Ti2HfO5 in Cm, No. 8, -1.2% biaxial strain in the (001) plane / PBEsol / density of states within about 0.4 eV of the Fermi energy 0.322 states/eV per atom / strain energy 3.875 meV per atom / average of the two in-plane principal stresses (tension taken as positive) -4.588 GPa
Cu2Sc3GaO8 in R-3m, No. 166, -3% biaxial strain in the (11-20) plane / r2SCAN / density of states within about 0.4 eV of the Fermi energy 0.203 states/eV per atom / spin polarization around the Fermi energy -94.96 % / largest local magnetic moment (spin contribution) 0.671 μB / strain energy 17.48 meV per atom / average of the two in-plane principal stresses (tension taken as positive) -7.974 GPa
TaVN2 in P-6, No. 174 / rev-vdW-DF2 (remark: doubtful) / density of states within about 0.4 eV of the Fermi energy 0.236 states/eV per atom
Ta5TiC6 in C2/m, No. 12, +3% biaxial strain in the (001) plane / optB88-vdW / density of states within about 0.4 eV of the Fermi energy 0.337 states/eV per atom
TaCrN2 in P-6 / LAK / density of states within about 0.4 eV of the Fermi energy 0.366 states/eV per atom / spin polarization around the Fermi energy 29.76 % / largest local magnetic moment (spin contribution) 2.078 μB
La4Mn3RuSi4 in Pmm2, No. 25 / PBE / density of states within about 0.4 eV of the Fermi energy 0.809 states/eV per atom / spin polarization around the Fermi energy -41.88 % / largest local magnetic moment (spin contribution) 1.971 μB
Th2P2SeS in P21/m, No. 11, at 2 GPa / r2SCAN / density of states within about 0.4 eV of the Fermi energy 0.230 states/eV per atom
orthorhombic Ba2LaCu3O7, at 7.5 GPa / vdW-DF2 / density of states within about 0.4 eV of the Fermi energy 0.315 states/eV per atom
W2MoHfS8 in P3m1 / rev-vdW-DF2 / density of states within about 0.4 eV of the Fermi energy 0.103 states/eV per atom
Hf4S5Te3 in Pm, No. 6 / optB88-vdW / density of states within about 0.4 eV of the Fermi energy 0.145 states/eV per atom
HfTi2NbO8 in Cmmm, on the lattice of HfTi2VO8 / PBE (remark: doubtful) / density of states within about 0.4 eV of the Fermi energy 0.349 states/eV per atom
TiV2NbO8 in Immm / RPBE / density of states within about 0.4 eV of the Fermi energy 0.446 states/eV per atom / spin polarization around the Fermi energy 92.16 % / largest local magnetic moment (spin contribution) 1.313 μB